## β-Sr2SiO4 (P2_1/c, monoclinic), Hf-on-Sr substitution (HfSr) (8-fold site), 1 in 8
BLYP results
net spin moment of the cell: 1.985 μB

## cubic Zr2C (001) surface (Fd-3m, cubic), 4.7 Å film
DFT-LDA results
remark: doubtful: it includes the strain energy of another functional's geometry
surface energy: 2.07 J/m2

## MgLa3Pt2AuIn2 (010) surface (Amm2, orthorhombic), 13.2 Å film
r2SCAN meta-GGA results
surface energy: 1.03 J/m2

## wurtzite CdTe (10-10) surface (P6_3mc, hexagonal), 7.9 Å film
r²SCAN+rVV10 results
remark: doubtful: it includes the strain energy of another functional's geometry
surface energy: 0.32 J/m2

## In2Ga4P5As (P3m1), Cd substituting for Ga (site 2 of 4), 1 in 16
HSE06 hybrid DFT results
remark: doubtful: it includes the strain energy of another functional's geometry
substitution energy: 1.65 eV

## Rh4Ni (I4/mmm, tetragonal), neutral C at an interstitial site (C_i), 25-atom cell, Rh-rich
DFT (PBEsol) results
defect formation energy: 0.63 eV

## NiS2 (P2_1/c, monoclinic), sheet, 4 layers
r²SCAN+rVV10 results
computed smallest direct gap: 0.627 eV

## CN (Pnnm, orthorhombic), As-on-C substitution (AsC), 1 in 16
HSE06 hybrid DFT results
computed gap between filled and empty levels: 1.698 eV
net spin moment of the cell: 1 μB
largest spin moment on one atom: 0.172 μB

## VNbO4 (P2/c, monoclinic)
HSE06 hybrid DFT results
lattice constant a: 4.643 Å
lattice constant b: 5.574 Å
lattice constant c: 5.016 Å

## WPtNi (110) surface (I4mm, tetragonal), 9.6 Å film
vdW-DF3-opt2 results
work function: 5.14 eV

## KNi2Sb2P2 (Immm), Al substituting for Ni, 25% Al
r2SCAN meta-GGA results
lattice constant a: 6.300 Å
lattice constant b: 7.153 Å
lattice constant c: 7.223 Å
mean distance from the doped site to its 2 nearest neighbours: 2.346 Å
change in volume per atom: 4.174 %

## Mn2Ga2Si, (0001) film, about 10 Å thick (on the ordered crystal's own axes), with Pb for the outermost Ga
r2SCAN meta-GGA results
remark: doubtful
work function: 3.70 eV

## Rh8Pt (110) surface (I4/mmm, tetragonal), 11.4 Å film
HSE12s results
density of states within about 0.2 eV of the Fermi level: 0.929 states/eV per atom

## La4RhPd (P4/mcc, tetragonal), neutral O at an interstitial site (O_i), 24-atom cell, from the pure elements
MACE-MPA-0 (machine-learned potential) results
defect formation energy: -5.30 eV

## Fe4Co (10-11) surface (P-3m1, trigonal), 8.4 Å film
MACE-MPA-0 (machine-learned potential) results
surface energy: 2.25 J/m2

## MgCd4Se5 (010) surface (Cm, monoclinic), 4.3 Å film
DFT (PBEsol) results
surface energy: 0.32 J/m2

## Mn4Co8ZnIn3 (Pm-3m, cubic)
DFT-LDA results
transverse speed of sound in a polycrystal: 2.870 km/s
elastic Debye temperature: 420.2 K

## Ag2GaGeTe4 (I-4, tetragonal), neutral antisite Ge on the Ag sublattice (GeAg) (site 1 of 2), 32-atom cell, from the pure elements
PET-OMat-S (machine-learned potential) results
defect formation energy: 0.96 eV

## Ca3Mg2Ag (P4/mmm), (110) surface, 7.9 Å film
DFT-LDA results
density of states within about 0.2 eV of the Fermi level: 0.704 states/eV per atom

## Mg4ScZn5 (P4/mmm, tetragonal)
DFT (PBEsol) results
remark: doubtful
density of states within about 0.2 eV of the Fermi level: 0.413 states/eV per atom

## Cu3GaAl2Se6 (C2, monoclinic), Co-on-Al substitution (CoAl) (site 1 of 3), 1 in 8
r2SCAN meta-GGA results
net spin moment of the cell: 2.004 μB
largest spin moment on one atom: 2.237 μB

## Sc3ZnGa3Ge2 (P-62m)
r2SCAN meta-GGA results
density of states within about 0.2 eV of the Fermi level: 0.409 states/eV per atom

## LaAl2SnSi (Cmcm)
r2SCAN meta-GGA results
remark: doubtful: the cell and its end members may not have kept one structure
energy of mixing from LaAl2Si2 and LaAl2Sn2 in the I4/mmm structure: 31.45 meV/atom

## SrLa5Au6 (100) surface (Cmmm, orthorhombic), 7.9 Å film
HSE06 hybrid DFT results
work function: 2.79 eV

## La2RhAl4Ge2 (I4/mmm, tetragonal)
PET-OMAD-S (machine-learned potential) results
volume: 20.3 Å³/atom

## RbGeVCl6 (P312, trigonal), neutral Ge interstitial (Ge_i), 27-atom cell, from the pure elements
r2SCAN meta-GGA results
defect formation energy: 0.91 eV

## Ir3InAl2 (110) surface (P4/mmm, tetragonal), 4.2 Å film
DFT (PBEsol) results
surface energy: 2.23 J/m2

## LiBaInCl6 (P312, trigonal)
BEEF-vdW results
computed band gap: 3.86 eV

## Na2LiTaS4 (P-42m, tetragonal), neutral antisite Ta on the Li sublattice (TaLi), 32-atom cell, from the pure elements
r2SCAN meta-GGA results
defect formation energy: 2.57 eV

## BiSb3S3Te3 (Pm, monoclinic), sheet, 2 layers
HISS+SOC results
computed smallest direct gap: 0.820 eV

## AgCu (100) surface (P4/nmm, tetragonal), 8.5 Å film
HISS results
computed band gap: 0.00 eV

## ScSnTe (P4/nmm, tetragonal), In-on-Sc substitution (InSc), 1 in 8
r2SCAN meta-GGA results
substitution energy: 3.16 eV